{"formula": "WMoS2Te2", "sg": "R3m", "case": "Bi substituting for S (next to 3 Mo), 1 in 8", "xc": "LDA", "remark": "doubtful: it includes the strain energy of another functional's geometry", "substitutional energy [eV]": 2.28}
{"formula": "Pt5Al", "sg": "No. 189", "case": "(10-10) surface, 8.3 Å slab", "xc": "WC", "work function φ [eV]": 5.36}